Formula  Case  Theory  Remark  Result
bare α-Al₂O₃ (0001) substrate  C atom (bonded to 3 H and N; one of 8 alike) of intact adsorbed Zr(NMe2)4, at a coverage of 0.73/nm²  r²SCAN ΔSCF on r²SCAN+rVV10 geometries  its lab check passed, but had no case like this  binding energy E_b of the carbon 1s level with respect to the vacuum level of the surface without adsorbates (calibrated to one measured line) 290.63 eV
amorphous SiO2 with 4.1 OH per nm²  C atom (in a molecule with no bond to the surface; bonded to 2 C; one of 2 alike) of intact adsorbed 3-hexyne, coverage 0.69 per nm²  PBEsol ΔSCF on r²SCAN+rVV10 geometries  its lab check passed, but had no case like this; one small patch, and a learned potential made the glass; the surface is metastable, as it has a lower form  binding energy E_b of the carbon 1s level with respect to the vacuum level of the surface without adsorbates (calibrated to one measured line) 290.46 eV
gaseous fluorodimethylaluminium (AlMe2F)  C atom (bonded to 3 H and Al; one of 2 alike), molecule in isolation  HSE06 ΔSCF on r²SCAN+rVV10 geometries  its lab check passed, but lacked some of these elements  C 1s XPS binding energy on the vacuum scale with single-line experimental calibration 289.98 eV; carbon 1s core-electron binding energy shift (ΔCEBE) from C bonded to 4 H in gaseous CH₄ -0.86 eV
am-InGaZnO₄ with a surface OH concentration of 6.9 per nm²  C atom (in C3H9Si; bonded to 3 H and Si; one of 3 alike) of reacted SiMe3Cl (split into C3H9Si (on O) and Cl (on In)), at a coverage of 0.86/nm²  HSE06 ΔSCF on r²SCAN+rVV10 geometries  its lab check passed, but had no case like this; one small patch, and a learned potential made the glass; the surface is metastable, as it has a lower form; other products may be lower  binding energy E_b of the carbon 1s level with respect to the vacuum level of the surface without adsorbates (calibrated to one measured line) 289.47 eV
Ru(0001) (clean surface)  C atom (in C6H14NSi; bonded to 3 H and C; one of 4 alike) of reacted SiH3(NiPr2) (split into C6H14NSi (on Ru) and 3 × H (on Ru)), at a coverage of 0.99/nm²  r²SCAN ΔSCF on r²SCAN+rVV10 geometries  its lab check passed, but had no case like this; other products may be lower; the hole is probably overscreened in this small cell; a charge-transfer final state, so the main line may lie higher  E_B(C 1s) (E_F = 0, calibrated to one experimental line) 284.58 eV
gaseous (tert-butylimido)tris(ethylmethylamido)tantalum (Ta(NtBu)(NEtMe)3)  C atom (bonded to N and 3 C), molecule in isolation  RPBE ΔSCF on r²SCAN+rVV10 geometries  its lab check passed, but lacked some of these elements  C 1s XPS binding energy on the vacuum scale with single-line experimental calibration 290.71 eV; carbon 1s core-electron binding energy shift (ΔCEBE) from C bonded to 4 H in gaseous CH₄ -0.13 eV
ZnO(0001) (wurtzite, hydroxylated, 5.6 bridging OH/nm²)  C atom (in C2H6Ga; bonded to 3 H and Ga; one of 2 alike) of the adsorbed product of the step O-H* + GaMe3 → O-GaMe2* + CH4, at a coverage of 0.92/nm²  HSE06 ΔSCF on r²SCAN+rVV10 geometries  its lab check passed, but had no case like this; the slab has an unscreened polarization field; the slab's own field lowers the top's lines by roughly 0.2 eV against the substrate's; the product may have lower forms  binding energy E_b of the carbon 1s level with respect to the vacuum level of the surface without adsorbates (calibrated to one measured line) 287.03 eV
gaseous acetone  C atom (bonded to 3 H and C; one of 2 alike), molecule in isolation  HSE06 ΔSCF on r²SCAN+rVV10 geometries  -  C 1s XPS binding energy on the vacuum scale with single-line experimental calibration 291.17 eV; carbon 1s core-electron binding energy shift (ΔCEBE) from C bonded to 4 H in gaseous CH₄ 0.32 eV
bare (110) face of RuAl  C atom (bonded to 2 H, O and C; one of 4 alike) of intact adsorbed Si(OEt)4, at a coverage of 1.00/nm²  PBEsol ΔSCF on r²SCAN+rVV10 geometries  its lab check passed, but had no case like this; at best metastable, as a reacted form is lower  E_B(C 1s) (E_F = 0, calibrated to one experimental line) 286.07 eV
Si(100)-(2×1), with one Cl on each dimer atom  C atom (in C2HF3O2; bonded to 3 F and C) of reacted CF3COOH (inserted into a surface Si-Si bond), coverage 0.85 per nm²  r²SCAN ΔSCF on r²SCAN+rVV10 geometries  other products may be lower; less sure, as electrons probably drifted into a level that the hole pulls down  binding energy E_b of the carbon 1s level with respect to the vacuum level of the surface without adsorbates (calibrated to one measured line) 297.40 eV
gaseous trimethylindium (InMe3)  C atom (bonded to 3 H and In; one of 3 alike), molecule in isolation  HSE06 ΔSCF on r²SCAN+rVV10 geometries  its lab check passed, but lacked some of these elements  C 1s XPS binding energy on the vacuum scale with single-line experimental calibration 289.39 eV; carbon 1s core-electron binding energy shift (ΔCEBE) from C bonded to 4 H in gaseous CH₄ -1.45 eV
Rh(111) (clean surface)  C atom (in CH3; bonded to 3 H, and to 2 Rh of the surface) of reacted SiMe3Cl (split into C2H6Si (on Rh), CH3 (on Rh) and Cl (on Rh)), at a coverage of 1.01/nm²  r²SCAN ΔSCF on r²SCAN+rVV10 geometries  its lab check passed, but had no case like this; other products may be lower  E_B(C 1s) (E_F = 0, calibrated to one experimental line) 283.85 eV
gaseous pivalic acid (tBuCOOH)  C atom (bonded to 4 C), molecule in isolation  PBEsol ΔSCF on r²SCAN+rVV10 geometries  -  C 1s XPS binding energy on the vacuum scale with single-line experimental calibration 291.41 eV; carbon 1s core-electron binding energy shift (ΔCEBE) from C bonded to 4 H in gaseous CH₄ 0.57 eV
Mo(110), with half a layer of O in threefold hollows (2×1)  C atom (in C4H10Ga; bonded to 3 H and C; one of 2 alike) of reacted GaEt3 (split into C4H10Ga (on O) and C2H5 (on Mo)), coverage 0.89 per nm²  PBEsol ΔSCF on r²SCAN+rVV10 geometries  its lab check passed, but had no case like this; other products may be lower; the hole is probably overscreened in this small cell  E_B(C 1s) (E_F = 0, calibrated to one experimental line) 284.87 eV
gaseous phenol  C atom (bonded to H and 2 C; the 2nd highest in binding energy of 3 such; one of 2 alike), molecule in isolation  r²SCAN ΔSCF on r²SCAN+rVV10 geometries  -  C 1s XPS binding energy on the vacuum scale with single-line experimental calibration 290.12 eV; carbon 1s core-electron binding energy shift (ΔCEBE) from C bonded to 4 H in gaseous CH₄ -0.72 eV; C 1s XPS shift due to initial-state effects, relative to C with 4 bonded H neighbors in CH₄ vapor 0.62 eV; C 1s BE shift due to final-state effects, referenced to C with 4 bonded H neighbors in CH₄ vapor -1.34 eV
fluorinated (1̄11) face of monoclinic-phase HfO₂ carrying 18.3 fluorine atoms per square nanometer  C atom (bonded to 3 H and Si; one of 3 alike) of intact adsorbed SiMe3(NMe2), at a coverage of 0.76/nm²  r²SCAN ΔSCF on r²SCAN+rVV10 geometries  its lab check passed, but had no case like this; the surface is metastable, as it has a lower form; a bond of the surface opens  binding energy E_b of the carbon 1s level with respect to the vacuum level of the surface without adsorbates (calibrated to one measured line) 291.29 eV